| Formula | Space group | Case | Method | Result |
|---|---|---|---|---|
| SrTiSi2O7 | Cmcm | - | HSE06 | calculated minimum direct band gap 5.892 eV |
| ScIn2AlN4 | R-3m | +3.6% biaxial strain in the (0001) plane, other dimensions held | PET-OMat-S (machine-learned potential) | elastic strain energy 39.23 meV atom⁻¹; average in-plane normal stress (+ tensile, − compressive) 14.14 GPa |